Calculated properties

[DFT-PBEsol] scheelite WCaO4, biaxially strained by -0.75% in the (001) plane: strain energy per atom = 0.823 meV/atom, average in-plane stress (tensile positive) = -1.397 GPa
[MEAM (force field)] L12 NiPt3 (space group No. 221), applied [110]–[001] shear of +6.75%: strain energy per atom = 17.54 meV/atom, shear stress τ = 5.932 GPa
[DFT-r2SCAN] wurtzite InSb, biaxially strained by -3% in the (0001) plane: strain energy per atom = 20.31 meV/atom, average in-plane stress (tensile positive) = -3.223 GPa
[DFT-PBEsol] MgAuCsTe2 (space group No. 67), biaxially strained by -3% in the (010) plane: strain energy per atom = 5.396 meV/atom, average in-plane stress (tensile positive) = -0.868 GPa
[DFT-r2SCAN] ScNbO4 (space group Cmc21), +0.8% biaxial strain in the (001) plane: strain energy per atom = 1.386 meV/atom, average in-plane stress (tensile positive) = 2.166 GPa
[rVV10] ZrSn3S7Se (space group P3m1), +3.38% shear strain between [11-20] and [1-100]: strain energy per atom = 3.635 meV/atom, shear stress τ = 1.442 GPa
[PET-MAD-S 1.6 (machine-learned potential)] AlLuMgO4 (space group No. 74), ε_[010] = -1%, uniaxial: strain energy per atom = 0.741 meV/atom, stress along the uniaxial loading direction (positive for tension) = -2.057 GPa
[PET-OMat-S (machine-learned potential)] AlYN2 (space group No. 156), ε_[1-100] = -3%, uniaxial: strain energy per atom = 4.363 meV/atom, stress along the uniaxial loading direction (positive for tension) = -3.290 GPa
[PET-OMAD-S+D3(BJ) (machine-learned potential)] Zr2N2Se (space group No. 194), biaxially strained by -0.5% in the (0001) plane: strain energy per atom = 0.821 meV/atom, average in-plane stress (tensile positive) = -1.843 GPa
[optB88-vdW] Ca2Cd3Se4Te (space group Cm), +2.25% uniaxial strain along [100]: strain energy per atom = 2.840 meV/atom, stress along the uniaxial loading direction (positive for tension) = 1.509 GPa
[DFT-r2SCAN] TiAg4Te4 (space group No. 121), -4.5% biaxial strain in (110), no Poisson relaxation: strain energy per atom = 40.43 meV/atom, average in-plane stress (tensile positive) = -5.519 GPa
[PET-OMat-S (machine-learned potential)] GaAs (space group No. 136), +3.6% biaxial strain in (001), no Poisson relaxation: strain energy per atom = 23.03 meV/atom, average in-plane stress (tensile positive) = 3.754 GPa